Calculated properties

compound  symmetry  system  theory  result
BeGeSb2  I-42d  (110) facet, 8.2 Å film  HSE06  E_vac − E_VBM 4.96 eV
ZnBi2O6  P-31m  neutral missing oxygen atom, 27-atom cell  PBEsol  D(E) averaged from about 0.4 eV below to about 0.4 eV above E_F 0.149 states/eV per atom